First-principles data

* rutile O2Ti, Al_Ti defect, charge 0, spin 1/2, about C1 symmetry, nucleus: Ti with 6 O at 1.82 to 2.16 Å, 2.16 Å from the atom with the most spin: HSE06 isotropic HFCC of titanium-47 2.75 MHz, axial component of the ⁴⁷Ti hyperfine tensor, (A∥ − a_iso)/2 0.17 MHz, nuclear quadrupole coupling constant CQ of ⁴⁷Ti 23.0 MHz, EFG asymmetry (Vxx − Vyy)/Vzz 0.77, atomic spin population (Voronoi partitioning) -0.015 electrons, s-orbital spin population in the atom's PAW sphere -0.001 electrons